Computed values

We ran MACE-MPA-0+D3(BJ) (machine-learned potential) on Al2Te2BrI (space group P1) and found that its average volume per atom is 34 Å^3/atom.
When the (100) surface of NiTi (space group P21/m) (5.6 Å film) is calculated with HSE06, the near-Fermi-level density of states (DOS, window half-width ≈ 0.2 eV) is 0.515 states/eV per atom.
We ran MS-B86bl on a (110) slab of Ca$_{2}$PdAu (about 10 Å thick, with scandium in place of the outermost calcium) and found that its WF is 3.3 eV.
When LiNaPb$_{2}$Br$_{6}$ (space group R3) is calculated with HSE06, the average volume per atom is 32 Å^3/atom.